Calculated properties

amorphous oxide with a metal composition of In:Ga:Zn = 2:1:1, O atom (bonded to 3 In and 1 Zn; 3.89 Å from the defect) at an O vacancy with one H 2.9 Å away (charge -1; as H on metal; the missing O was bonded to 2 In, 1 Ga and 1 Zn; the metals nearest to the vacant site are Ga at 1.6 Å, In at 1.9 Å, Zn at 2.3 Å, In at 2.3 Å and Zn at 3.0 Å); LAK on r²SCAN geometries (remark: such values missed their lab check; a learned potential made the glass; it may ionize in a larger cell; metals trap two of the electrons, and in HSE06 such forms are almost never as stable as charge +1); ¹⁷O quadrupole coupling C_Q (eQV_zz/h): -1.39 MHz
amorphous In-Ga-Zn oxide (In:Ga:Zn = 2:3:1), O atom (bonded to 2 In and 1 Ga; 3.45 Å from the defect) at an O vacancy holding one H (charge +1; as H on metal; the missing O was bonded to 2 In and 2 Ga; nearest metals Ga at 1.9 Å, Ga at 2.4 Å, In at 2.4 Å, In at 2.8 Å and In at 3.4 Å); DFT-r2SCAN (remark: such values missed their lab check; a learned potential made the glass); ¹⁷O quadrupole coupling C_Q (eQV_zz/h): 4.68 MHz; electric field gradient asymmetry parameter: 0.89
amorphous Ga-Zn oxide (Ga:Zn = 2:1), O atom (bonded to 2 Ga and 1 Zn; 3.99 Å from the defect) at an O vacancy with one H 3.5 Å away (charge -1; as H on metal; the missing O was bonded to 2 Ga and 1 Zn; the metals nearest to the vacant site are Ga at 1.3 Å, Ga at 1.8 Å, Zn at 2.1 Å, Ga at 3.2 Å and Ga at 3.5 Å); HSE06 on r²SCAN geometries (remark: such values missed their lab check; a learned potential made the glass; metals trap two of the electrons); ¹⁷O quadrupole coupling C_Q (eQV_zz/h): 5.14 MHz
amorphous Ga-Zn oxide (Ga:Zn = 5:1), O atom (bonded to 2 Ga and 1 Zn; 2.97 Å from the defect) at an O vacancy with one H 2.8 Å away (charge -1; as H on metal; the missing O was bonded to 3 Ga; the metals nearest to the vacant site are Ga at 1.5 Å, Ga at 1.6 Å, Ga at 2.3 Å, Ga at 2.9 Å and Ga at 3.1 Å); HSE06 on r²SCAN geometries (remark: such values missed their lab check; a learned potential made the glass; metals trap two of the electrons); ¹⁷O quadrupole coupling C_Q (eQV_zz/h): 6.49 MHz
Ga2O3 in the amorphous state, O atom (bonded to 3 Ga; 3.43 Å from the defect) at an O vacancy holding one H (charge -1; as H on metal; the missing O was bonded to 3 Ga; nearest metals Ga at 1.5 Å, Ga at 1.8 Å, Ga at 2.2 Å, Ga at 3.3 Å and Ga at 3.4 Å); LAK on r²SCAN geometries (remark: such values missed their lab check; a learned potential made the glass; metals trap two of the electrons); ¹⁷O quadrupole coupling C_Q (eQV_zz/h): 5.09 MHz
amorphous Ga-Zn oxide (Ga:Zn = 1:1), O atom (bonded to 2 Ga and 1 Zn; 3.54 Å from the defect) at interstitial H (charge +1; as a hydroxyl; nearest metals Ga at 2.4 Å, Ga at 2.5 Å, Ga at 2.6 Å, Zn at 2.9 Å and Zn at 3.1 Å); DFT-r2SCAN (remark: such values missed their lab check; a learned potential made the glass; includes a lasting rearrangement of the glass); ¹⁷O quadrupole coupling C_Q (eQV_zz/h): 5.28 MHz; electric field gradient asymmetry parameter: 0.58
amorphous oxide with a metal composition of In:Ga:Zn = 1:4:1, O atom (bonded to 2 Ga and 1 Zn at 1.86 to 1.97 Å), quenched structure 7, no defects; LAK on r²SCAN geometries (remark: such values missed their lab check; a learned potential made the glass); ¹⁷O quadrupole coupling C_Q (eQV_zz/h): 3.86 MHz
amorphous indium-zinc oxide (2:1 In:Zn), O atom (bonded to 3 In and 1 Zn; 3.33 Å from the defect) at an O vacancy with one H 3.8 Å away (charge -1; as H on metal; the missing O was bonded to 3 In and 1 Zn; the metals nearest to the vacant site are Zn at 1.8 Å, In at 1.8 Å, In at 2.2 Å, Zn at 2.9 Å and In at 3.2 Å); DFT-r2SCAN (remark: such values missed their lab check; a learned potential made the glass; it may ionize in a larger cell; metals trap two of the electrons, and in HSE06 such forms are almost never as stable as charge +1); ¹⁷O quadrupole coupling C_Q (eQV_zz/h): 2.45 MHz; electric field gradient asymmetry parameter: 0.86
amorphous indium-gallium oxide (2:1 In:Ga), O atom (bonded to 2 In and 1 Ga; 3.72 Å from the defect) at interstitial H (charge -1; as H on metal; nearest metals In at 1.7 Å, Ga at 2.6 Å, In at 2.8 Å, In at 3.0 Å and In at 3.4 Å); HSE06 on r²SCAN geometries (remark: such values missed their lab check; a learned potential made the glass; usually not the lowest form at this charge; includes a lasting rearrangement of the glass); ¹⁷O quadrupole coupling C_Q (eQV_zz/h): 4.95 MHz
amorphous oxide with a metal composition of In:Ga:Zn = 5:1:3, O atom (bonded to 2 In and 2 Zn; 3.79 Å from the defect) at an O vacancy holding two H (charge 0; as two H on metals; the missing O was bonded to 2 In and 2 Zn; nearest metals In at 2.1 Å, Zn at 2.3 Å, In at 2.4 Å, Zn at 2.6 Å and Zn at 3.7 Å); DFT-r2SCAN (remark: such values missed their lab check; a learned potential made the glass); ¹⁷O quadrupole coupling C_Q (eQV_zz/h): -1.77 MHz; electric field gradient asymmetry parameter: 0.45
amorphous oxide with a metal composition of In:Ga:Zn = 4:1:1, O atom (bonded to 3 In and 1 Zn; 3.01 Å from the defect) at an O vacancy (charge 0; the missing O was bonded to 3 In; nearest metals In at 1.5 Å, In at 2.3 Å, In at 2.8 Å, In at 3.8 Å and In at 3.9 Å); DFT-r2SCAN (remark: such values missed their lab check; a learned potential made the glass; includes a lasting rearrangement of the glass); ¹⁷O quadrupole coupling C_Q (eQV_zz/h): 2.01 MHz; electric field gradient asymmetry parameter: 0.07
amorphous oxide with a metal composition of In:Ga:Zn = 1:1:2, O atom (neighbours Ga at 1.94 Å (which has 4 O), In at 2.10 Å (5 O), In at 2.16 Å (6 O); 1.68 Å from the defect) at an O vacancy (charge +2; the missing O was bonded to 4 In; nearest metals In at 2.3 Å, In at 2.4 Å, In at 2.4 Å, Zn at 2.8 Å and In at 3.3 Å); DFT-r2SCAN (remark: such values missed their lab check; a learned potential made the glass; includes a lasting rearrangement of the glass; the sign means little, as η is near 1); ¹⁷O quadrupole coupling C_Q (eQV_zz/h): 2.73 MHz; electric field gradient asymmetry parameter: 0.87
amorphous oxide with a metal composition of In:Ga:Zn = 1:3:6, O atom (bonded to 1 Ga and 2 Zn; 3.22 Å from the defect) at interstitial H (charge +1; as a hydroxyl; nearest metals Ga at 2.5 Å, Zn at 2.6 Å, In at 3.0 Å, Zn at 3.0 Å and Zn at 3.1 Å); HSE06 on r²SCAN geometries (remark: such values missed their lab check; a learned potential made the glass); ¹⁷O quadrupole coupling C_Q (eQV_zz/h): -3.18 MHz
amorphous oxide with a metal composition of In:Ga:Zn = 3:1:1, O atom (bonded to 2 In and 1 Ga; to 1 In, 1 Ga and 1 Zn without the defect; 2.50 Å from the defect) at an O vacancy holding two H (charge 0; as two H on metals; the missing O was bonded to 4 In; nearest metals In at 2.1 Å, In at 2.2 Å, In at 2.4 Å, In at 2.6 Å and In at 3.8 Å); DFT-r2SCAN (remark: such values missed their lab check; a learned potential made the glass; the structure isn't a minimum in HSE06); ¹⁷O quadrupole coupling C_Q (eQV_zz/h): 6.07 MHz; electric field gradient asymmetry parameter: 0.31
amorphous In-Ga-Zn oxide (In:Ga:Zn = 4:2:3), O atom (bonded to 3 In and 1 Zn; 2.67 Å from the defect) at an O vacancy with one H 3.4 Å away (charge -1; as H on metal; the missing O was bonded to 1 In, 1 Ga and 2 Zn; the metals nearest to the vacant site are In at 1.4 Å, In at 2.1 Å, In at 2.1 Å, Zn at 3.0 Å and Ga at 3.4 Å); DFT-r2SCAN (remark: such values missed their lab check; a learned potential made the glass; metals trap two of the electrons, and in HSE06 such forms are almost never as stable as charge +1); ¹⁷O quadrupole coupling C_Q (eQV_zz/h): 3.04 MHz; electric field gradient asymmetry parameter: 0.18
amorphous oxide with a metal composition of In:Ga:Zn = 1:2:1, O atom (bonded to 1 In, 1 Ga and 1 Zn at 1.81 to 2.11 Å) (the higher in coupling of 2 such), quenched structure 7, no defects; LAK on r²SCAN geometries (remark: such values missed their lab check; a learned potential made the glass); ¹⁷O quadrupole coupling C_Q (eQV_zz/h): 4.94 MHz
amorphous oxide with a metal composition of In:Ga:Zn = 3:2:1, O atom (bonded to 2 In and 2 Zn; to 3 In and 2 Zn without the defect; 3.05 Å from the defect) at an O vacancy (charge +2; the missing O was bonded to 3 In and 1 Zn; nearest metals In at 2.3 Å, In at 2.3 Å, Zn at 2.5 Å, In at 2.5 Å and Ga at 3.4 Å); HSE06 on r²SCAN geometries (remark: such values missed their lab check; a learned potential made the glass; includes a lasting rearrangement of the glass); ¹⁷O quadrupole coupling C_Q (eQV_zz/h): -4.05 MHz
amorphous In-Zn oxide (In:Zn = 5:1), O atom (neighbours In at 2.13 Å (which has 6 O), In at 2.24 Å (5 O), In at 2.25 Å (5 O), In at 2.31 Å (5 O); 2.89 Å from the defect) at an O vacancy holding two H (charge 0; as two H on metals; the missing O was bonded to 3 In; nearest metals In at 2.0 Å, In at 2.1 Å, In at 2.2 Å, In at 3.3 Å and Zn at 3.3 Å); LAK on r²SCAN geometries (remark: such values missed their lab check; a learned potential made the glass); ¹⁷O quadrupole coupling C_Q (eQV_zz/h): -2.52 MHz; electric field gradient asymmetry parameter: 0.46
amorphous indium-zinc oxide (1:2 In:Zn), O atom (bonded to 1 In and 3 Zn; 2.68 Å from the defect) at an O vacancy holding two H (charge +2; as one H on metal and a hydroxyl; the missing O was bonded to 1 In and 3 Zn; nearest metals Zn at 1.9 Å, Zn at 2.0 Å, In at 2.2 Å, Zn at 2.2 Å and Zn at 2.8 Å); DFT-r2SCAN (remark: such values missed their lab check; a learned potential made the glass); ¹⁷O quadrupole coupling C_Q (eQV_zz/h): -2.43 MHz; electric field gradient asymmetry parameter: 0.25
amorphous oxide with a metal composition of In:Ga:Zn = 5:1:6, O atom (neighbours Zn at 1.92 Å (which has 4 O), Zn at 1.96 Å (4 O), Zn at 2.01 Å (4 O), Ga at 2.10 Å (3 O); 3.09 Å from the defect) at an O vacancy holding one H (charge -1; as H on metal; the missing O was bonded to 2 In and 1 Ga; nearest metals Ga at 1.6 Å, In at 1.7 Å, In at 2.4 Å, Zn at 3.3 Å and Zn at 3.7 Å); DFT-r2SCAN (remark: such values missed their lab check; a learned potential made the glass; it may ionize in a larger cell; metals trap two of the electrons, and in HSE06 such forms are almost never as stable as charge +1); ¹⁷O quadrupole coupling C_Q (eQV_zz/h): 1.80 MHz; electric field gradient asymmetry parameter: 0.62
amorphous indium-gallium oxide (1:5 In:Ga), O atom (bonded to 1 In and 2 Ga; 2.99 Å from the defect) at an O vacancy holding two H (charge 0; as two H on metals; the missing O was bonded to 3 Ga; nearest metals Ga at 1.9 Å, Ga at 2.0 Å, Ga at 2.1 Å, Ga at 3.7 Å and Ga at 3.9 Å); LAK on r²SCAN geometries (remark: such values missed their lab check; a learned potential made the glass); ¹⁷O quadrupole coupling C_Q (eQV_zz/h): 4.94 MHz
amorphous indium-gallium oxide (1:1 In:Ga), O atom (bonded to 2 In and 2 Ga; 3.84 Å from the defect) at interstitial H (charge -1; as H on metal; nearest metals Ga at 1.7 Å, Ga at 2.0 Å, In at 3.1 Å, In at 3.1 Å and In at 3.3 Å); LAK on r²SCAN geometries (remark: such values missed their lab check; a learned potential made the glass; usually not the lowest form at this charge); ¹⁷O quadrupole coupling C_Q (eQV_zz/h): 2.73 MHz
amorphous oxide with a metal composition of In:Ga:Zn = 2:1:2, O atom (bonded to 2 In and 2 Zn; 3.32 Å from the defect) at interstitial H (charge +1; as a hydroxyl; nearest metals Zn at 2.5 Å, In at 2.7 Å, Zn at 2.7 Å, In at 2.8 Å and In at 3.5 Å); HSE06 on r²SCAN geometries (remark: such values missed their lab check; a learned potential made the glass; includes a lasting rearrangement of the glass); ¹⁷O quadrupole coupling C_Q (eQV_zz/h): 1.28 MHz
amorphous In-Ga oxide (In:Ga = 3:1), O atom (bonded to 3 In; 3.45 Å from the defect) at interstitial H (charge -1; as a hydroxyl; nearest metals Ga at 2.3 Å, Ga at 2.4 Å, In at 2.8 Å, In at 3.0 Å and In at 3.1 Å); HSE06 on r²SCAN geometries (remark: such values missed their lab check; a learned potential made the glass; it may ionize in a larger cell; metals trap two of the electrons, and in HSE06 such forms are almost never as stable as charge +1); ¹⁷O quadrupole coupling C_Q (eQV_zz/h): 5.37 MHz